Calculated properties

When Fr2Ni3Te4 (#69) is calculated with BEEF-vdW, the harmonic mean of the directional hole effective masses is 0.888 m0.
We ran DFT (PBEsol) on Zn3SnSi2O9 (C2) (remark: doubtful) and found that its harmonic mean of the directional hole effective masses is 1.932 m0.
When Cs3RbGd4Se8 (#166) is calculated with DFT (r2SCAN), the harmonic mean of the directional hole effective masses is 0.446 m0, the shear modulus (VRH average) is 22.35 GPa, the polycrystalline Young's modulus (Hill) is 55.87 GPa, the C11 is 69.34 GPa, the C12 is 19.42 GPa and the C13 is 21.89 GPa.
When In2GeTe6 (C2/c) is calculated with DFT (PBEsol), the harmonic mean of the directional hole effective masses is 0.781 m0, the shear modulus (VRH average) is 7.75 GPa, the polycrystalline Young's modulus (Hill) is 19.77 GPa, the νH is 0.275 and the aggregate compressional wave velocity VP is 2.191 km/s.
We ran DFT (r2SCAN) on Be2ZnCd2SSe4 (Cm) and found that its harmonic mean of the directional hole effective masses is 0.737 m0 and its Be2Cd3SSe4–Be2Zn3SSe4 mixing energy (Imm2 endmembers as reference) is 6.289 meV per atom.
We ran DFT (r2SCAN) on PtSnS (#29) (remark: doubtful) and found that its harmonic mean of the directional hole effective masses is 0.397 m0.
When InGeBr3 (#148) is calculated with DFT (r2SCAN), the harmonic mean of the directional hole effective masses is 0.438 m0.
We ran r2SCAN+D3(BJ) on Ga4TeSeS2 (#6) and found that its harmonic mean of the directional hole effective masses is 0.410 m0.
When Hf2TiSiC4 (#156) is calculated with vdW-DF3-opt1, the harmonic mean of the directional hole effective masses is 3.083 m0.
We ran TPSS on a free-standing 2D crystal of SnTeS4 (#31) (4 layers thick) and found that its harmonic mean of the directional hole effective masses is 0.562 m0.
We ran DFT (r2SCAN) on Cd2HgSSe2 (#119) and found that its harmonic mean of the directional hole effective masses is 0.155 m0.
When a sheet of SrInBF6 (P1) (1 layer) is calculated with hybrid DFT (HSE06) (remark: doubtful), the harmonic mean of the directional hole effective masses is 2.129 m0.
When Pb6Se5Te (#12) is calculated with GAM (remark: doubtful), the harmonic mean of the directional hole effective masses is 0.139 m0.
We ran optB86b-vdW on ZrS2 (zirconium disulfide) (#166) and found that its harmonic mean of the directional hole effective masses is 0.769 m0.
When Cd2ZnSeTe2 (I-4m2) is calculated with rVV10, the harmonic mean of the directional hole effective masses is 0.097 m0.
When a free-standing 2D crystal of In3Ga5Se4S4 (#6) (number of layers: 1) is calculated with rVV10, the harmonic mean of the directional hole effective masses is 2.681 m0.
We ran rVV10 on a sheet of CoO8Cl2 (R-3) (2 layers) and found that its harmonic mean of the directional hole effective masses is 5.769 m0 and its largest atomic spin magnetic moment is 2.564 Bohr magnetons.
We ran rVV10 on a free-standing 2D crystal of Bi3Sb3S2Te7 (#1) (2 layers thick) (remark: doubtful: two programs disagree under rVV10) and found that its harmonic mean of the directional hole effective masses is 0.527 m0.
We ran HSE06+D3(BJ) on Cu3Al2InSe6 (#5) and found that its harmonic mean of the directional hole effective masses is 0.381 m0 and its CuAlSe2–CuInSe2 mixing energy (P-4m2 endmembers as reference) is -8.399 meV per atom.
We ran BLYP on 4H-zinc sulfide and found that its harmonic mean of the directional hole effective masses is 0.418 m0. In the lab, ZnS (phase not stated) shows a hole mass of 0.58 m_e (300 K, zincblende and wurtzite not distinguished).
When MgHgZn2S4 (#8) is calculated with vdW-DF-C09, the harmonic mean of the directional hole effective masses is 0.540 m0.
We ran DFT (r2SCAN) on a free-standing 2D crystal of PbGe2Br6 (#12) (3 layers thick) (remark: doubtful) and found that its harmonic mean of the directional hole effective masses is 1.337 m0.
We ran DFT (r2SCAN) on InAl4P2As3 (Imm2) and found that its harmonic mean of the directional hole effective masses is 0.316 m0.
When Mo4S6TeSe (P1) is calculated with rev-vdW-DF2, the harmonic mean of the directional hole effective masses is 0.905 m0 and the Mo2S3Te–Mo2S3Se mixing energy (Cm endmembers as reference) is 0.463 meV per atom.